Simulation summary

GFN1-xTB (tight binding) gives MoSSe [Cm, no. 8] (+2.25% biaxial strain in (100), no Poisson relaxation) (remark: doubtful: it relaxed to a cell whose proportions differ from the given one's by over 8%) a strain energy E_s of 10.08 meV per atom and a half-trace of the in-plane stress tensor (compression negative) of 3.650 GPa.

rVV10 gives Hf2PtSe3STe2 [Cm] (remark: without LO-TO splitting) a maximum zone-center phonon frequency (no LO-TO splitting) of 340 cm^-1.

HSE12 gives Ca₃MgSr₂Ba₆ [Imm2, no. 44] (uniaxial strain ε = +1.5% along [100]) a calculated band gap of 0.00 eV.

LMBJ predicts that BAl₂N₃ [Cc, no. 9] ((100) plane strained biaxially by +1%) has a calculated smallest direct gap of 4.818 eV.

EAM (force field) predicts that Ni₄Pd₃Cu [R-3m, no. 166] has a Debye temperature Θ_D from the average sound velocity of 312.3 K.

HSE predicts that V₄Ti₂CN₅ [P3m1, no. 156] has a DOS near E_F (about ±0.4 eV) of 0.157 states/eV per atom, a spin polarization near E_F of -25.39 % and a highest spin moment of any atom of 0.755 Bohr magnetons.

GGA-PBEsol predicts that ZnHg₂Pb₃S₆ [P3m1, no. 156] has a m_e* of 0.15 m₀.

r²SCAN gives Cr₃MnW₂ [Amm2, no. 38] a DOS near E_F (about ±0.2 eV) of 0.821 states/eV per atom.

GGA-PBEsol gives TaCs₂OBrCl₄ [I4mm, no. 107] a hole conductivity effective mass (directional harmonic mean) of 1.220 m₀, a maximum zone-centre phonon frequency ω_max of the modelled cell of 908.0 cm^-1 and a Cs₂TaOCl₅–Cs₂TaOBr₅ mixing energy (I4mm endmembers as reference) of -1.836 meV per atom.

r2SCAN+D3(BJ)+SOC predicts that Ti4Zr [I4/m] has a DOS near E_F (about ±0.2 eV) of 1.308 states/eV per atom.

LMBJ predicts that AlNaSe₂ [C2, no. 5] (uniaxial strain ε = +1.2% along [010]) (remark: doubtful: the run may have ended in a false, metastable or unconverged electronic or spin state) has a calculated smallest direct gap of 5.136 eV.

mBEEF gives Hf₂TiB₆ [P6/mmm, no. 191] a DOS near E_F (about ±0.2 eV) of 0.096 states/eV per atom.